InGa2Se2S (space group P1)
functional: r²SCAN+rVV10
energy of formation: -0.68 eV/atom

Zr6N (space group R-3)
functional: r2SCAN meta-GGA
energy of formation: -0.59 eV/atom

potassium borohydride (KBH4) (space group R3m), without spin polarization
functional: r2SCAN meta-GGA
energy of formation: -0.44 eV/atom
observed: KBH4 (Fm-3m): formation enthalpy -227.4 kJ/mol (298 K)

Ti5Ru4Cu4 (space group I4/mmm)
functional: r2SCAN meta-GGA
energy of formation: -0.52 eV/atom

ZrNiP8 (space group P-31c)
functional: r2SCAN meta-GGA
energy of formation: -0.42 eV/atom

Mo2N (space group Pnnm)
functional: DFT (PBEsol)
energy of formation: -0.41 eV/atom
observed: Mo2N (phase not stated): formation enthalpy -19.5 kcal/mol (298.15 K, combustion calorimetry)

Pd3Pt2ZnSe (space group Pmm2)
functional: DFT (PBEsol)
energy of formation: -0.29 eV/atom

hafnium tin carbide (Hf2SnC) (space group R-3m)
functional: r2SCAN meta-GGA
energy of formation: -0.77 eV/atom

alpha-copper gallium oxide
functional: r2SCAN meta-GGA
energy of formation: -1.51 eV/atom

TcAlSi (space group I4mm)
functional: r2SCAN meta-GGA
energy of formation: -0.67 eV/atom

sodium amide (NaNH2) (space group C2/c)
functional: r²SCAN+D3
energy of formation: -0.44 eV/atom
observed: NaNH2 (Fddd): formation enthalpy -28.4 kcal/mol (298 K)

zinc-blende CdSe (space group F-43m)
functional: r²SCAN+rVV10
energy of formation: -0.73 eV/atom
observed: CdSe (α (hexagonal), P63mc): formation enthalpy -136 kJ/mol (298 K)

Sr2Ni5Si3 (space group Ibam)
functional: r²SCAN+rVV10
energy of formation: -0.38 eV/atom

CaPoF6 (space group P1)
functional: r2SCAN meta-GGA
energy of formation: -3.04 eV/atom

BaCaHg (space group I4mm)
functional: r2SCAN meta-GGA
energy of formation: -0.41 eV/atom

NaCl-type praseodymium phosphide
functional: r²SCAN+rVV10
energy of formation: -1.77 eV/atom

B1 potassium bromide
functional: HSE06 hybrid DFT
energy of formation: -1.89 eV/atom
observed: formation enthalpy -392 kJ/mol (B1, 298 K)

Ti3Sb (space group Cmme)
functional: r2SCAN meta-GGA
energy of formation: -0.39 eV/atom

NbAsBr (space group C2/m)
functional: r²SCAN+D4
energy of formation: -0.78 eV/atom

NaLaSnSe4 (space group P21)
functional: r2SCAN meta-GGA
energy of formation: -1.31 eV/atom

RbMnS2 (space group C2/c)
functional: r²SCAN+rVV10
energy of formation: -1.15 eV/atom

LuZrZn2 (space group Fm-3m)
functional: r2SCAN meta-GGA
energy of formation: -0.29 eV/atom

Hg(SCN)Cl (space group Pnma)
functional: r²SCAN+rVV10
energy of formation: -0.07 eV/atom

silver tantalate (AgTaO3) (space group C2/c)
functional: r2SCAN meta-GGA
energy of formation: -2.18 eV/atom